DFT results

crystal	case	theory	remark	ν̃_harm [cm-1]
clean Ru(0001)	band of the bend of CH bonded to two C and Ru (the 7th highest in wavenumber of 7 such; one mode per cell) at the reacting site after the step C5H5* → C5H4* + H* (earlier: Cp is adsorbed alone), 1.0 nm² surface cell	DFT (PBEsol)	such values missed their lab check in r2SCAN+rVV10; the product may have lower forms	684